| Crystal | Space group | Functional | Resistivity times mean free path, ρλ (in the basal plane) [10⁻¹⁶ Ω m²] | Resistivity times mean free path, ρλ (along c) [10⁻¹⁶ Ω m²] | Poisson's ratio (Hill average) | Longitudinal speed of sound in a polycrystal [km/s] | Transverse speed of sound in a polycrystal [km/s] | Elastic Debye temperature [K] |
|---|---|---|---|---|---|---|---|---|
| calcium yttrium ruthenium silicide (CaYRu2Si2) | P4mm | DFT-PBEsol | 17.26 | 27.48 | 0.253 | 5.456 | 3.139 | 388.2 |